Simulation summary

LaRh₂(100) (Fd3̄m)/Zn₃P₂(001) (P4₂/nmc) stack by r2SCAN+rVV10 (remark: this method failed a lab check: work of separation) → work of separation 2.54 J/m2
ZrCr₂/ZnO(0001̄) Schottky contact by r²SCAN → interfacial energy σ -3.16 J/m2
AlₓGa₁₋ₓSb (x = 0.9375)/InₓGa₁₋ₓSb (x = 0.375) grown on InAs₀.₆₂₅Sb₀.₃₇₅(001) by HSE06 with spin–orbit coupling → conduction band offset Ec(In₀.₃₇₅Ga₀.₆₂₅Sb) − Ec(Al₀.₉₃₇₅Ga₀.₀₆₂₅Sb) -0.659 eV, valence band offset Ev(Al₀.₉₃₇₅Ga₀.₀₆₂₅Sb) − Ev(In₀.₃₇₅Ga₀.₆₂₅Sb) -0.406 eV, theoretical Eg(Al₀.₉₃₇₅Ga₀.₀₆₂₅Sb) 1.326 eV, theoretical Eg(In₀.₃₇₅Ga₀.₆₂₅Sb) 0.261 eV
largely disordered Ca₃Zr on top of amorphous HfSiO₄, with 4.5 O/nm² at the interface by r²SCAN (remark: a learned potential made the glass; this method failed its lab check) → effective work function of the metal on the dielectric 3.606 eV
crystalline NbZrN₂ on top of amorphous HfSiO₄, with 2 O/nm² at the interface by r2SCAN with HSE06 band edges (remark: a learned potential made the glass; doubtful) → ΦBp 4.278 eV
GaN(110) (F4̄3m)/Mg₂Ge(110) (Fm3̄m) heterointerface by r2SCAN+rVV10 with HSE06 band edges → valence band offset Ev(GaN) − Ev(Mg₂Ge) -2.56 eV, conduction band offset Ec(GaN) − Ec(Mg₂Ge) 0.02 eV
TaON(100) (P2₁/c)/SiO₂(001) (P4₁2₁2) heterointerface by r2SCAN+rVV10 with HSE06 band edges → valence band offset Ev(TaON) − Ev(SiO₂) 1.77 eV, conduction band offset Ec(TaON) − Ec(SiO₂) -2.71 eV
Fm-3m LaH2(110) on Fd-3m YNi2(110) by r2SCAN+rVV10 → work of separation 2.13 J/m2, closest atomic contact across the interface 1.56 Å, work function difference (LaH₂ minus YNi₂) -2.23 eV
Sc₂Te₃(001) (Fddd)/InSe(0001) (R3m) heterointerface by r2SCAN+rVV10 with HSE06 band edges → valence band offset Ev(Sc₂Te₃) − Ev(InSe) 1.27 eV, conduction band offset Ec(Sc₂Te₃) − Ec(InSe) 0.48 eV
NbSe₂/1L-GeS contact by r2SCAN+rVV10 with HSE06 band edges (remark: this method failed a lab check: a barrier's change between two contacts, against spectra) → ΦBn 2.134 eV, ΦBp 0.265 eV
R-3c LaAlO3(01-12) on Pm-3m SrTiO3(100), fit 3 by r2SCAN+rVV10 with HSE06 band edges (remark: this method missed its lab check) → valence band offset Ev(LaAlO₃) − Ev(SrTiO₃) 0.32 eV, conduction band offset Ec(LaAlO₃) − Ec(SrTiO₃) 2.23 eV [measured: the interface of SrTiO3 with LaAlO3: valence band offset = 0.35 eV (SrTiO3's edge is the higher, LaAlO3 film grown by molecular beam epitaxy on SrTiO3, core-level photoemission)]
interface between K(110) and Re-ended ReB₂(0001) (rhenium diboride structure) by r2SCAN+rVV10 → work of separation 1.14 J/m2, work of adhesion Wad (at most 2γ_metal) 0.26 J/m2, Young's contact angle 0 deg, interface spacing 3.12 Å